DFT results

Calculations on RuPd₃P₅ [No. 15] with r²SCAN+rVV10 yield an enthalpy of formation of -0.4 eV/atom.
Calculations on BiScTe₃ [No. 160] with r²SCAN+rVV10 yield an enthalpy of formation of -0.8 eV/atom.
With GGA-PBEsol, we obtain for Fe11Ni9Si12 [Amm2] an enthalpy of formation of -0.5 eV/atom.
Calculations on Ni₃Fe₂GeO₈ [No. 166] with r²SCAN+U yield an enthalpy of formation of -1.6 eV/atom.
With r2SCAN meta-GGA, we obtain for HfFeCu₂ [No. 1] an enthalpy of formation of -0.2 eV/atom.
With r²SCAN+U, we obtain for Zn₄TiO₅ [No. 2] an enthalpy of formation of -1.9 eV/atom.
With r2SCAN meta-GGA, we obtain for YMo₂N₃ [No. 12] an enthalpy of formation of -1.0 eV/atom.
Calculations on Y₆O₈(O₂) [No. 12] with r2SCAN meta-GGA yield an enthalpy of formation of -3.5 eV/atom.
With r²SCAN+U, we obtain for CuPdO₂ [No. 141] an enthalpy of formation of -0.7 eV/atom.
With r²SCAN+rVV10, we obtain for RhNbF₈ [No. 2] an enthalpy of formation of -2.7 eV/atom.
With r²SCAN+rVV10, we obtain for BiGaO₂ [No. 194] an enthalpy of formation of -1.3 eV/atom.
Calculations on B20 CoSi [P213] with GGA-PBEsol yield an enthalpy of formation of -0.7 eV/atom. Experimentally, CoSi (P213) has a formation enthalpy of -100.4 kJ/mol (298 K).
Calculations on Ti2VSiP5 [P212121] with r²SCAN+rVV10 yield an enthalpy of formation of -0.8 eV/atom.
With r²SCAN+U, we obtain for AgCo(SeO₃)₂ [No. 14] an enthalpy of formation of -0.9 eV/atom.
Calculations on Cu₂VO₃ [No. 147] with r²SCAN+U yield an enthalpy of formation of -1.5 eV/atom.
With r²SCAN+U, we obtain for spinel manganese ferrite an enthalpy of formation of -1.8 eV/atom. Experimentally, it has a formation enthalpy of -292.8 kcal/mol (spinel, 298 K, galvanic cell EMF).